Li2In2SiS6 [Cc]
functional: r²SCAN
bulk modulus: 30 GPa

HfZr$_{5}$Zn$_{4}$ [P4/mmm]
functional: r²SCAN
bulk modulus: 111 GPa

Heusler Co$_{2}$NbSn
functional: r²SCAN
bulk modulus: 188 GPa

TiCo2Ir [P4/mmm]
functional: r²SCAN
bulk modulus: 214 GPa

ZnTe6O13 [R-3]
functional: r²SCAN
bulk modulus: 48 GPa

Ti$_{3}$Ni$_{4}$Bi$_{2}$Sb$_{2}$ [I-42m]
functional: r²SCAN
bulk modulus: 117 GPa

TiTaB$_{3}$ [Cmcm]
functional: r²SCAN
bulk modulus: 279 GPa

La$_{2}$PdSi$_{3}$ [Fmmm]
functional: r²SCAN
bulk modulus: 96 GPa

ZrSnO$_{4}$ [C2/c]
functional: r²SCAN
bulk modulus: 203 GPa

FeCoSi [P-62m]
functional: r²SCAN
bulk modulus: 204 GPa

Y$_{6}$SbTe$_{3}$S$_{2}$ [C2/m]
functional: r2SCAN+rVV10
bulk modulus: 74 GPa

PrPt [Pnma]
functional: r²SCAN
bulk modulus: 98 GPa